First-principles data

Q: What does r²SCAN give for ScPtZn (Cmcm)?
A: The incompressibility is 133 GPa.

Q: What does r2SCAN+U give for Mn3Al8O18 (P2/c)?
A: The incompressibility is 241 GPa.

Task: estimate the GGA-PBE result for Al3CrO6 (R32).
Answer: incompressibility 225 GPa

Q: What does r²SCAN give for GdFePO (P4/nmm)?
A: The incompressibility is 90 GPa.